Simulation summary

rev-vdW-DF2//r2SCAN+rVV10 gives the reaction CoCp2 → Co(C5H5)* + C5H5* (CoCp2 = bis(cyclopentadienyl)cobalt) on amorphous HfO2 with 6.7 OH per 100 Å² of surface (in-plane cell area 1.19 nm²) (remark: r2SCAN+rVV10 missed its lab check on barriers; a lower path may exist; a spin crossing wasn't calculated; a structure isn't fully relaxed; its electronic state is in doubt; one patch of a glass that a learned potential made; the path was followed in a higher electronic state; the saddle covers only part of the step) an ETS − EIS, with the adsorbed state as initial state (IS) of 2.10 eV and a transition-state energy relative to the separated reactants of 1.20 eV.

r2SCAN+rVV10 gives the reaction C4H7O2* → C4H7O* + O* at a full inhibitor layer of butanoic acid (bound by nPrCOOH → C4H7O2* + ½ H2; 5.6 per nm²) on bare TiN(100) (1.78 nm² cell) (remark: this method missed its lab check on layers' densities and losses) an activation barrier of 2.35 eV.